Computed values

Within PBEsol+DMFT, monoclinic Cr₂CoIrC [C2/m] is found to have a highest long-lived on-site d-electron moment in the paramagnetic (PM) phase of 0.322 μB, a maximum equal-time d-shell moment of 1.899 μB and a quasiparticle mass enhancement 1/Z of 1.339.